r²SCAN run on tetragonal Y-Hf-Ru compound YHf4Ru5 (space group P4/mmm, no. 123), (110) slab, 4.6-Å-thick slab finished: surface energy σ = 2.22 J/m^2
BEEF-vdW run on monoclinic VMoAs4 (vanadium molybdenum arsenide) (space group Cm, no. 8), (010) slab, 9.8-Å-thick slab finished: DOS near E_F (about ±0.2 eV) = 0.506 states/eV per atom